{"formula": "thermal atomic layer deposition of ruthenium on Ru(0001) from bis(methylcyclopentadienyl)ruthenium followed by (CH₃)₂NNH₂", "case": "doses: 10 Pa for 2 s then 100 Pa for 10 s, with 5 s purges", "xc": "a mean-field microkinetic model on RPBE//rev-vdW-DF2 (worse than guessing on published processes)", "remark": "this model missed its lab check; the model has no sink for the precursor's carbon, so any that stays limits growth; no growth of Ru; that may be false, as this functional puts deposition too far uphill", "net Ru growth per cycle (300 °C) [atoms/nm²]": 0.00, "net Ru growth per cycle (400 °C) [atoms/nm²]": 0.00}
{"formula": "Ru₃(CO)₁₂–purge–SiCl₄–purge–H₂–purge sequence for thermal atomic layer deposition of RuSi on RuSi(110) (CsCl prototype, Ru/Si surface termination)", "case": "doses: 10 Pa for 2 s then 100 Pa for 10 s then 100 Pa for 10 s, with 5 s purges", "xc": "a mean-field microkinetic model on rev-vdW-DF2 (worse than guessing on published processes)", "remark": "this model missed its lab check; growth from the precursor alone may be false; the model has no sink for the precursor's carbon, so any that stays limits growth; unlimited, CVD-like growth from an endless supply of gas, off the film's composition, with solid C favoured", "net Ru growth per cycle (100 °C) [atoms/nm²]": 0.94, "net Si growth per cycle (100 °C) [atoms/nm²]": 0.22, "net Ru growth per cycle (200 °C) [atoms/nm²]": 460, "net Si growth per cycle (200 °C) [atoms/nm²]": 1.1, "net Ru growth per cycle (400 °C) [atoms/nm²]": 140000, "net Si growth per cycle (400 °C) [atoms/nm²]": 1.0}